DFT-PBEsol run on interstitial F at the coincidence interface of tetragonal MoSi2(110) with Ru(0001), one solute atom per 1.24 nm², matched at 7:19 surface cells, rotated by 4.2°, Ru strained by 1.6% and 1.3% (remark: not checked against measurements; an idealized interface, with no sites tried inside the Ru) finished: segregation energy from an interstitial site in bulk MoSi2 (negative if bound) (most stable site) = -2.25 eV
DFT-PBEsol run on interstitial B at the coincidence interface of tetragonal MoSi₂(110) with Ti-terminated TiN(111), one solute atom per 0.71 nm², matched at 4:9 surface cells, rotated by 0.1°, TiN strained by 0.9% and 0.6% (remark: not checked against measurements; an idealized interface, with no sites tried inside the TiN) finished: segregation energy from an interstitial site in bulk MoSi2 (negative if bound) (most stable site) = -1.48 eV